DFT results

* (001) BiO4Zr surface (P2/c, No. 13): r2SCAN meta-GGA (remark: may be polar) surface formation energy 0.74 J/m2
* α-Sr3(PO4)2 (R-3m): HSE06 hybrid DFT calculated band gap 7.45 eV
* SnTaNbO6 (Cc): r2SCAN meta-GGA shear modulus of elasticity 64 GPa, Young's modulus (Y) 163 GPa
* Ba3OTe2 (P4/nmm): r2SCAN+rVV10 enthalpy of formation -2.38 eV/atom
* Ta3Te4 (P63/m, No. 176): r2SCAN+rVV10 calculated density 9.73 g/cm^3, signed distance to the hull of all other phases (positive above) 54 meV/atom, cohesive energy 5.35 eV/atom, density of states at the Fermi energy 0.41 per eV per atom
* Be4CdTe5 (I-4, No. 82): r2SCAN+rVV10 shear modulus of elasticity 34 GPa, Young's modulus (Y) 84 GPa
* MoO6Sc3 (R-3, No. 148): r2SCAN+U shear modulus of elasticity 75 GPa, Young's modulus (Y) 197 GPa
* Br2O8Pr2Ti3 (Pbcn, No. 60): r2SCAN meta-GGA (remark: 4f moments left out) net magnetization 0.00 μB per atom
* (121) Hf3P surface (P42/n, No. 86): r2SCAN meta-GGA surface formation energy 2.14 J/m2
* KTe2F9 (P-1): r2SCAN+rVV10 shear modulus of elasticity 12 GPa, Young's modulus (Y) 30 GPa
* MgN5Ti4 (I4/m, No. 87): r2SCAN meta-GGA formation energy of the most stable exchange antisite pair 0.13 eV
* Sc2BiO (P63/mmc): r2SCAN+rVV10 calculated density 7.51 g/cm^3, signed distance to the hull of all other phases (positive above) 355 meV/atom, cohesive energy 5.19 eV/atom, density of states at the Fermi energy 0.50 per eV per atom
* P7S16SbSe8Zn8 (Cm, No. 8): HSE06 hybrid DFT calculated band gap 2.15 eV
* (210) AcAg surface (Pm-3m, No. 221): r2SCAN meta-GGA E_vac − E_F 3.03 eV
* (201) BaO6Ti4 surface (P4/mmm, No. 123): r2SCAN meta-GGA surface formation energy 1.17 J/m2
* Ag3AuCd (P21/m), (102) surface: r2SCAN meta-GGA surface formation energy 0.86 J/m2
* half-Heusler BiLaPd: r2SCAN+rVV10 net magnetization 0.00 μB per atom
* Ti3SnO8 (Cmmm): G0W0@r2SCAN quasi-particle gap from single-shot GW 3.46 eV
* CrO14P4V (P1, No. 1): r2SCAN+U+rVV10 B_0 70 GPa
* NaO6Si2Ti (C2/c, No. 15), V(O)^0: r2SCAN meta-GGA net magnetic moment of the vacancy supercell relative to the pristine supercell 0.00 Bohr magnetons
* face-centered cubic Tl, spin-paired calculation: r2SCAN meta-GGA calculated band gap 0.00 eV [expt.: Tl (hexagonal): band gap = 0 eV (metallic, no gap)]
* Ni4Sn2Sr (I4/mcm, No. 140): DFT-LDA net magnetization 0.00 μB per atom
* GaNbO4 (C2/m, No. 12): r2SCAN meta-GGA hole polaron level above the VBM 1.80 eV, hole self-trapping energy 0.573 eV
* GaO4ScZn (P21/m, No. 11): r2SCAN meta-GGA net magnetization 0.00 μB per atom